compound	symmetry	functional	effective mass of electrons [mₑ]
trigonal MgRbAsI<sub>6</sub>	P312, trigonal	r2SCAN+rVV10	1.50
monoclinic AcPbO<sub>2</sub>I	P2<sub>1</sub>/m, monoclinic	r2SCAN+rVV10	0.56
monoclinic ReRb<sub>3</sub>Cs<sub>2</sub>O<sub>6</sub>	C2/m, monoclinic	r2SCAN meta-GGA	0.95
orthorhombic RbInSe<sub>2</sub>O<sub>6</sub>	Pnma, orthorhombic	r2SCAN meta-GGA	0.51
orthorhombic MnNa<sub>2</sub>Br<sub>2</sub>Cl<sub>2</sub>	Cmmm, orthorhombic	r2SCAN+U+rVV10	2.10
orthorhombic MgCl<sub>2</sub>·H<sub>2</sub>O	Pnma, orthorhombic	r2SCAN+rVV10	0.40
monoclinic SnPO<sub>4</sub>	P2<sub>1</sub>/c, monoclinic	r2SCAN meta-GGA	1.60
monoclinic Zr<sub>2</sub>NaK<sub>3</sub>O<sub>6</sub>	C2/m, monoclinic	r2SCAN meta-GGA	1.20
monoclinic WV<sub>2</sub>O<sub>8</sub>	Cm, monoclinic	r2SCAN meta-GGA	1.40
orthorhombic C<sub>15</sub>H<sub>13</sub>Cl<sub>4</sub>N<sub>3</sub>Zn	Imm2, orthorhombic	r2SCAN+rVV10	1.40
orthorhombic PuPaCa<sub>2</sub>O<sub>8</sub>	Cmmm, orthorhombic	r2SCAN meta-GGA	8.30
monoclinic TmNa<sub>2</sub>SbS<sub>4</sub>	P2/m, monoclinic	r2SCAN meta-GGA	0.42
tetragonal SnSrO<sub>3</sub>	-	r2SCAN meta-GGA	0.31
triclinic Br<sub>3</sub>Cl	P-1, triclinic	r2SCAN+rVV10	1.50
MgHgSe2	R3m	r2SCAN+rVV10	0.09
trigonal InGdI	P-3m1, trigonal	r2SCAN+rVV10	0.75
trigonal ZnGd<sub>6</sub>Si<sub>2</sub>S<sub>14</sub>	P3, trigonal	r2SCAN meta-GGA	1.40
C21H14N2OS	P-1	r2SCAN+rVV10	8.30
orthorhombic C<sub>18</sub>H<sub>12</sub>BeN<sub>2</sub>O<sub>2</sub>S<sub>2</sub>	Aea2, orthorhombic	r2SCAN+rVV10	5.20
Al10Si2O19	Pm	r2SCAN meta-GGA	0.65
Lu2CdS4	Fd-3m	r2SCAN meta-GGA	0.27
monoclinic OsKOF<sub>4</sub>	C2/m, monoclinic	r2SCAN meta-GGA	23.00
monoclinic TiCr<sub>2</sub>Sr<sub>3</sub>O<sub>9</sub>	C2, monoclinic	r2SCAN+U	14.00
orthorhombic AgYBaSe<sub>2</sub>S	Cmcm, orthorhombic	r2SCAN+rVV10	0.62
BaYAgS3	P21/m	r2SCAN+rVV10	0.50
orthorhombic HgNa<sub>2</sub>S<sub>2</sub>	Pbca, orthorhombic	r2SCAN meta-GGA	0.71
Rb2K2Sb2O5	Cm	r2SCAN meta-GGA	1.50
monoclinic TlRbCsCl<sub>3</sub>	P2<sub>1</sub>/m, monoclinic	r2SCAN+rVV10	1.70
NbSe2Br2	C2/m	r2SCAN+rVV10	0.86
monoclinic VO<sub>5</sub>As	Cc, monoclinic	r2SCAN meta-GGA	3.40
orthorhombic SnPb<sub>3</sub>Te<sub>4</sub>	Pmn2<sub>1</sub>, orthorhombic	r2SCAN+rVV10	0.56
3R-TaS<sub>2</sub>	-	r2SCAN+rVV10	1.90